Computed values

formula & system & theory & remark & closest bonding distance of adsorbate N to surface Ti [Å] \\
\hline
HNEtMe adsorbed on bare TiN(100) & coverage 0.86 per nm², intact & rev-vdW-DF2 & - & 2.37 \\
benzotriazole adsorbed on bare C54-TiSi2(001) & intact molecule, surface coverage 0.64 nm^-2 & rev-vdW-DF2 & the thin slab distorts; the surface is metastable, as it has a lower form & 2.16 \\